{"compound": "Be1 Mg1 N4 Si2", "space_group": "Pmn2_1", "method": "DD-r²SCANH", "excess of the least direct gap over the band gap by DD-r2SCANH [eV]": 0.02}